DFT results

1. MgCdZnSe3 [P3m1], on the lattice of MgCdZnS3: GGA-PBE (remark: without LO-TO splitting) top zone-centre optical mode 355 cm^-1